compound & system & theory & remark & d$_{TS}$(Ir-Cl), breaking bond [Å] & modulus of the imaginary harmonic frequency of the transition structure on a rigid slab [cm-1] & net atomic Bader charges summed over the adsorbate in the transition state [e] & change in forward activation energy on including zero-point energy [eV] \\
\hline
elementary step IrCl3* → IrCl2* + Cl* on CO-covered Ir(111) with 7.8 preadsorbed CO per nm² & in-plane cell area 1.03 nm² & rev-vdW-DF2 & the layer rearranges into a higher form than its reference, and a lower one may exist & 2.91 & 112 & -0.47 & -0.01 \\